Simulation summary

| crystal | case | method | remark | vertical emission energy for radiative electron capture at charge state +2 [eV] |
|---|---|---|---|---|
| m-HfO2 | Tc-on-Hf substitution, total magnetization (μB): 1 for q = +2, 2 for q = +1 | r2SCAN | such energies were too low in their lab check | 3.16 |